crystal & system & method & remark & C_Q(⁷¹Ga) [MHz] \\
\hline
a-InGaZnO$_{4}$ (cooling rate 3 K/ps) & Ga atom (bonded to 4 O at 1.82 to 1.87 Å), sample 8, generated by quenching, no defect introduced & r2SCAN with semicore states & such values missed their lab check; a learned potential made the glass; the sign means little, as η is near 1 & -15.3 \\